crystal & space group & case & method & remark & result \\
\hline
amorphous phase of In-Ga-Zn-O with 1:3:2 cation stoichiometry & - & O atom (bonded to 3 Ga; 3.16 Å from the defect) at an O vacancy with one H 2.2 Å away (charge -1; as H on metal; the missing O was bonded to 3 Ga; the metals nearest to the vacant site are Ga at 1.6 Å, Ga at 1.6 Å, Ga at 2.5 Å, Ga at 3.2 Å and Ga at 3.3 Å) & HSE06 on r2SCAN geometries & such values missed their lab check; a learned potential made the glass; metals trap two of the electrons, and in HSE06 such forms are almost never as stable as charge +1 & ¹⁷O quadrupole coupling C_Q (eQV_zz/h) 4.76 MHz \\
amorphous In-Ga oxide (In:Ga = 2:1) & - & In atom (bonded to 6 O at 2.11 to 2.25 Å), defect-free, quenched sample 5 & r²SCAN & such values missed their lab check, which had only other elements; a learned potential made the glass & ¹¹⁵In NQCC (C_Q) 190 MHz; η_Q 0.76 \\
clean (0001) surface of ruthenium & - & band of the W-C stretch of C bonded to O, Ru and W (mixed with the skeletal bend at C bonded to O and W; skeletal bend at W bonded to four C and four Ru; 2 modes per cell) at the reacting site after the step W(CO)5* → W(CO)4* + CO* (earlier: W(CO)6 dissociates at its bond to CO), supercell cross-section 1.0 nm² & rev-vdW-DF2 & not checked against measurements; the product may have lower forms & out-of-plane IR intensity per cell 8.4 km/mol \\
p(2×2) buckled-dimer reconstruction of clean Ge(100) & - & band of the symmetric Si-C stretch of CH3 bonded to Si (one mode per cell) at the reacting site after the step SiMe3(NMe2) → SiMe3* + NMe2*, supercell cross-section 1.3 nm² & PBEsol & the product may have lower forms & d_avg of the bonds involved in the stretching mode 1.877 Å \\
amorphous In-Ga oxide (In:Ga = 1:5) & - & Ga atom (bonded to 4 O; 3.47 Å from the defect) at interstitial H (charge -1; as a hydroxyl; nearest metals In at 2.5 Å, Ga at 2.6 Å, Ga at 2.6 Å, In at 3.0 Å and Ga at 3.2 Å) & r²SCAN & not checked against measurements; a learned potential made the glass; metals trap two of the electrons, and in HSE06 such forms are almost never as stable as charge +1; without the cell's charged background, about 0.2 eV higher per unit of positive charge; with the core hole its sign may differ & initial-state Ga 1s core-level binding energy shift relative to the Ga average in the defect-free film 0.76 eV; Ga 1s BE shift (initial state only, same atom, defective minus pristine) 0.14 eV \\
RuH(PF3)3* dissociation to Ru(PF3)3* + H* on the RuAl(110) surface exposing both Al and Ru & - & - & harmonic transition-state theory on r2SCAN+rVV10//rev-vdW-DF2 & the same calculation in rev-vdW-DF2 missed its lab check on barriers; the saddle has no imaginary mode on a rigid slab; the slab's lower magnetic state isn't used & 200 °C forward rate constant, log10(k/s⁻¹) 13.0; 300 °C forward rate constant, log10(k/s⁻¹) 13.0; 400 °C forward rate constant, log10(k/s⁻¹) 12.9; common logarithm of the rate constant of the back reaction in s⁻¹ per site, at 300 °C and unit coverages 10.1 \\
cubic yttrium oxide & - & Al_Y, charge -1, spin 1/2, on the Y site with 6 O at a mean 2.28 Å, about C1 symmetry, nucleus: Y with 6 O at 2.22 to 2.47 Å, with the most spin & r2SCAN on HSE06 geometries & - & spin density integrated over the atom's Voronoi cell 0.204 electrons \\
amorphous indium zinc oxide with an atomic In:Zn ratio of 2:1 & - & In atom (bonded to 5 O; to 6 O without the defect; 2.99 Å from the defect) at an O vacancy (charge +2; the missing O was bonded to 2 In and 1 Zn; nearest metals In at 2.1 Å, Zn at 2.4 Å, In at 3.0 Å, Zn at 3.0 Å and In at 3.2 Å) & r²SCAN & such values missed their lab check, which had only other elements; a learned potential made the glass; includes a lasting rearrangement of the glass & ¹¹⁵In NQCC (C_Q) -168 MHz; η_Q 0.68 \\
am-InGaZnO4 with a surface OH concentration of 6.9 per nm² & - & surface Zn atom (bonded to 4 O; 2.6 Å below the adsorbate-free surface's top heavy atom) beside the adsorbed product of the step O-BCl2* + H2O → O-BCl(OH)* + HCl (earlier: BCl3 binds at O-H and loses Cl as HCl), surface concentration Γ = 0.86 nm⁻² & r2SCAN ΔSCF on r2SCAN+rVV10 geometries & its lab check passed, but had no case like this; one small patch, and a learned potential made the glass; the surface is metastable, as it has a lower form; its calibration, in a metal, may not carry over; the product may have lower forms & E_B(Zn 2p3/2) (adsorbate-free surface E_vac = 0, calibrated to one experimental line) 1026.06 eV \\
wurtzite aluminum nitride & - & nearest-neighbor Ge_Al–Ti_Al pair, charge +1, spin 1/2, about Cs symmetry, nucleus: N with 3 Al at 1.87 to 1.90 Å and 1 Ti at 1.95 Å, 1.95 Å from the atom with the most spin, mean of 2 alike & HSE06 & - & ¹⁴N A-tensor eigenvalue of smallest magnitude -1.85 MHz; nitrogen-14 hyperfine interaction tensor eigenvalue with the middle absolute value -2.85 MHz; principal ¹⁴N hyperfine coupling constant of largest magnitude -3.50 MHz; core spin-polarisation contribution to the ¹⁴N Fermi contact term 0.65 MHz \\
amorphous indium zinc oxide with an atomic In:Zn ratio of 1:5 & - & Zn atom (bonded to 4 O; 3.59 Å from the defect) at interstitial H (charge +1; as a hydroxyl; nearest metals Zn at 2.4 Å, Zn at 2.5 Å, Zn at 2.5 Å, Zn at 2.6 Å and Zn at 2.6 Å) & LAK on r2SCAN geometries & such values missed their lab check; a learned potential made the glass; includes a lasting rearrangement of the glass & ⁶⁷Zn quadrupole coupling C_Q (eQV_zz/h) 12.6 MHz \\
AlI3(ads) → AlI2(ads) + I(ads) on iPr-dad-precovered (1.2 nm⁻²) Al/Ni-terminated NiAl(110) & - & 1.64 nm² cell, iPr-dad: 1,4-diisopropyl-1,4-diazabutadiene & harmonic transition-state theory on rev-vdW-DF2 & this method missed its lab check on clean surfaces' barriers; an adsorbed state may be short-lived; an earlier saddle may be higher; may be too fast, as any rise to the separated fragments isn't counted & 200 °C forward rate constant, log10(k/s⁻¹) 10.7; 300 °C forward rate constant, log10(k/s⁻¹) 11.0; 400 °C forward rate constant, log10(k/s⁻¹) 11.1 \\
Si(100)-(2×1):H,OH with one of each on every dimer and all OH along the same edge of the row & - & I atom (bonded to Ti; one of 4 alike) of intact adsorbed TiI4, surface concentration Γ = 0.85 nm⁻² & HSE06 ΔSCF on r2SCAN+rVV10 geometries & not checked against measurements; the surface is metastable, as it has a lower form; less sure, as electrons probably drifted into a level that the hole pulls down & core-level I 3d5/2 binding-energy shift (relative to I bonded to Ti in gaseous titanium tetraiodide) -1.97 eV \\
the reaction IrCp(CO)2* + H* → Ir(CO)2* + CpH* on Ir(111) & - & - & harmonic transition-state theory on optB88-vdW//rev-vdW-DF2 & the same calculation in rev-vdW-DF2 missed its lab check on barriers; an adsorbate's ring lies on the surface, and has nearly left its metal; the saddle is only one stage's, and another may be higher; a lower path, on which other bonds change too, may exist; DFT didn't follow the whole path & log10 of the site-normalized forward rate constant in s⁻¹ at unit coverages, 200 °C 1.4; log10 of the site-normalized forward rate constant in s⁻¹ at unit coverages, 300 °C 3.6; log10 of the site-normalized forward rate constant in s⁻¹ at unit coverages, 400 °C 5.0 \\
alpha-PdCl2(110) & - & reaction Pd* + 2 Cl* + N2H4(g) → Pd vacancy + PdCl2(N2H4)(g) at a top Pd atom (originally bonded to 4 Cl), 1.55 nm^2 surface supercell & RPBE//r2SCAN+rVV10 & not checked against measurements & energy change of the overall reaction per etched atom 0.81 eV \\
Si2H6* + I* → SiH3SiH2* + HI* on the Si-terminated HfSi(210) surface (b < c < a) & - & - & r2SCAN+rVV10//rev-vdW-DF2 & not checked against measurements; an adsorbate has partly split & reaction energy for separately adsorbed reactants and products 1.11 eV \\
amorphous SiO2 with one OH group to six Si (modelled as Si36O75H6) & - & reaction Si-O + H2S → Si-SH + H-O of one molecule with one Si-O bond, at one 1.61 Å bond picked as typical, with the attacked Si bonded to 4 O, and the leaving O to 2 Si at an angle of 156° to the bond & transition-state theory on r2SCAN+rVV10 & not checked against measurements; the glass is a bond-switching model; may be several orders of magnitude too high; no tunnelling or back reaction & log10 of the rate constant in s⁻¹ from the pre-reaction complex at 25 °C -27.8; log10 of the reaction rate per bond in s⁻¹ at 25 °C, in equilibrium with the gas at 1 bar -33.5 \\
elementary step SiH2Cl2* → SiHCl2* + H* on the Co/Si-terminated CoSi(100) surface precovered by 2.6 acac nm⁻² & - & 1.56 nm² cell, acac: acetylacetonate & optB88-vdW//rev-vdW-DF2 & the same calculation in rev-vdW-DF2 missed its lab check on clean surfaces' barriers; it binds differently on the clean surface; the clean surface's cell may differ in width & ΔE_TS relative to the clean surface (gas-phase reference for both) 0.98 eV \\
fourth intermediate in the aqueous cleavage of the Si-N bond of Si(NH2)(OH)2-NHSiH3 (a cluster model of silicon nitride) by water (helped by NH3) & - & 3 further explicit waters, etchant at 1 mol/L, associative path; at this point: adduct & ωB97M-V/SMD//B3LYP-D4 & - & Wiberg index of the scissile Si–N bond to the leaving group 0.33; IAO charge on the central Si atom 1.81 e; partial charge on the leaving nitrogen from intrinsic atomic orbital analysis -0.94 e \\
gaseous ZnH(NEt2) & - & name: (diethylamido)hydridozinc & binary-encounter-Bethe (BEB) theory on G0W0 levels//ωB97X-D3(BJ) & not checked against measurements & total electron ionization cross section at 50 eV 16.2 Å²; total electron ionization cross section at 70 eV 17.3 Å²; total electron ionization cross section at 100 eV 17.1 Å²; total electron ionization cross section at 200 eV 14.1 Å²; total electron ionization cross section at 500 eV 8.70 Å²; total electron ionization cross section at 1000 eV 5.43 Å² \\
amorphous phase of In-Ga-Zn-O with 2:3:1 cation stoichiometry & - & O atom (bonded to 1 In, 2 Ga and 1 Zn; to 1 In and 2 Ga without the defect; 2.64 Å from the defect) at interstitial H (charge -1; as H on metal; nearest metals Ga at 1.7 Å, Zn at 1.7 Å, Ga at 2.5 Å, In at 3.5 Å and In at 3.6 Å) & r²SCAN & such values missed their lab check; a learned potential made the glass; usually not the lowest form at this charge; includes a lasting rearrangement of the glass; the sign means little, as η is near 1 & ¹⁷O quadrupole coupling C_Q (eQV_zz/h) 1.77 MHz; η_Q 0.95 \\
amorphous indium gallium oxide with an atomic In:Ga ratio of 1:2 & - & O atom (bonded to 1 In and 2 Ga; 3.08 Å from the defect) at an O vacancy holding one H (charge +1; as H on metal; the missing O was bonded to 2 Ga; nearest metals Ga at 1.8 Å, Ga at 2.0 Å, Ga at 2.7 Å, In at 3.3 Å and In at 3.6 Å) & LAK on r2SCAN geometries & such values missed their lab check; a learned potential made the glass & ¹⁷O quadrupole coupling C_Q (eQV_zz/h) 4.98 MHz \\
β-silicon nitride & P6_3/m & nearest-neighbor Al_Si–Hf_Si pair, charge 0, spin 1/2, about Cs symmetry, nucleus: Si with 4 N at 1.69 to 1.77 Å, 3.39 Å from the atom with the most spin, mean of 2 alike & PBEsol on HSE06 geometries & - & spin density integrated over the atom's Voronoi cell 0.002 electrons \\
the product complex of the gas-phase ligand exchange Ru(C2H5)Cp(CO)2 + TiCl4 → RuCpCl(CO)2 + Ti(C2H5)Cl3 & - & singlet & ωB97X-D3(BJ) & - & interatomic distance R(Ru-C) for the bond cleaved during the reaction 6.13 Å; Mayer bond order of the reaction's scissile Ru–C bond 0.00; interatomic distance R(Ti-Cl) for the bond cleaved during the reaction 2.69 Å; Mayer bond order of the reaction's scissile Ti–Cl bond 0.37; Ru-Cl internuclear distance for the bond formed in going from reactants to products 2.39 Å; bond order (Mayer) of the Ru–Cl bond formed on going from reactants to products 0.72 \\
orthorhombic RhSi (rhodium silicide) & Pnma & Ir diffusing by the vacancy mechanism, initial Ir substitution on the Si sublattice with an Si vacancy, most stable pair places Ir on a Rh site, setting b < a < c & optB86b-vdW on r2SCAN geometries & not checked against measurements; may not be converged with the cell's size; the host rearranges differently round the pair and the lone vacancy & solute–vacancy binding energy (positive = attractive) 0.60 eV \\
amorphous Ga2O3 (a-Ga2O3) & - & Ga atom (bonded to 4 O; 3.77 Å from the defect) at interstitial H (charge +1; as a hydroxyl; nearest metals Ga at 2.4 Å, Ga at 2.5 Å, Ga at 2.7 Å, Ga at 3.0 Å and Ga at 3.5 Å) & r²SCAN & such values missed their lab check; a learned potential made the glass; includes a lasting rearrangement of the glass & C_Q(⁷¹Ga) 19.9 MHz; η_Q 0.85 \\
carbon interstitial (C_i) in the vicinity of the SiO2–4H-SiC(11-20) interface & - & 0.7 Å into 4H-SiC from interface 2, bonded to 1 C + 3 Si at charge +2 and to 1 C + 3 Si at charge -2 & HISS & one site in one model; includes a wider rearrangement of the stack; the defect moves or rebonds away from this site; not converged with the cell's size; the same calculation in HSE06 missed its lab check & 0/-2 CTL referenced to the 4H-SiC VBM 2.89 eV \\
surface reaction SiHI2_ad → SiI2_ad + H_ad on Si-terminated Mo3Si(110) in the presence of 14.8 coadsorbed N per nm² & - & cell cross-section 1.35 nm^2 & RPBE//rev-vdW-DF2 & the surface itself rearranges; the layer rearranges into a lower form than its reference; the layer has a lower arrangement that the search missed; counts from the reactant's rearranged layer; the top may be too high, as its layer is in a higher form than the reactant's; may include a further rebuilding of the surface; the products may have a lower form, or attract; the top lies below the separated reactants or products & reverse reaction barrier with respect to separately adsorbed products -0.69 eV \\
layered hexagonal (held flat) AlN with Mg on 25% of the cation sites and Zr on 25% of the cation sites, with the dopants filling adjacent basal planes in turn & - & fully relaxed Al24Mg12Zr12N48 supercell & r2SCAN+rVV10 & - & average volume per cation 23.25 Å³; axial ratio c/a 1.203 \\
V_O + 2 F near the m-HfO2(001)/a-SiO2 interface & - & d = 5.9 Å from interface 1 into m-HfO2 & TASK & one site in one model; shallow levels aren't counted; its depth differs with its charge & lowest-formation-energy charge state at the VBM of monoclinic HfO2 2 e; stable charge state at E_F = E_CBM of monoclinic HfO2 -2 e \\
F on O's site in amorphous In-Ga-Zn oxide (In:Ga:Zn = 2:1:1) & - & mean over sites & HISS + transition-state theory with r2SCAN prefactors & a learned potential made the glass; not checked against measurements; a lower hop is often missed; one hop doesn't show how mobile it is & log10 of the lowest-barrier F jump rate, s⁻¹, charge state +1, T = 100 °C -14.0; log10 of the lowest-barrier F jump rate, s⁻¹, charge state +1, T = 250 °C -6.1; log10 of the lowest-barrier F jump rate, s⁻¹, charge state +1, T = 400 °C -1.7 \\
gaseous TaCl4(NHtBu) & - & name: (tert-butylamido)tetrachlorotantalum & binary-encounter-Bethe (BEB) theory on G0W0 levels//ωB97X-D3(BJ) & not checked against measurements & total electron ionization cross section at 12 eV 0.620 Å²; total electron ionization cross section at 15 eV 4.25 Å²; total electron ionization cross section at 20 eV 11.9 Å²; total electron ionization cross section at 30 eV 22.3 Å²; total electron ionization cross section at 50 eV 30.5 Å²; total electron ionization cross section at 70 eV 32.0 Å² \\